Calculated properties

crystal, symmetry, case, theory, remark, result
GeMgO₄Zn, "Imma, #74", -, PBEsol, -, volume per atom 11 Å3/atom
As₂Ni₄Zr, "P4₂/mnm, #136", "(001) facet, 3.7 Å film", LDA, doubtful: it includes the strain energy of another functional's geometry, surface energy per unit area 2.0 J/m²